Simulation summary

CsCuC2 (P4/mmm) | SCAN (remark: doubtful) | hole mass (harmonic mean over directions) 0.940 m_e
Li2ZnGeTe2Se2 (P1) | r2SCAN | hole mass (harmonic mean over directions) 0.408 m_e
Sc2Se3 (P2_1/m) | SCAN+rVV10 | hole mass (harmonic mean over directions) 0.503 m_e
Al6P2As3Sb (P3m1) | optB86b-vdW | hole mass (harmonic mean over directions) 0.287 m_e